{"compound": "coesite (O2Si)", "method": "r²SCAN", "energy release (−ΔE) for reaction with water ice [eV per molecule]": 0.00, "first-step gravimetric water uptake from ice, relative to the starting solid [%]": 0.00}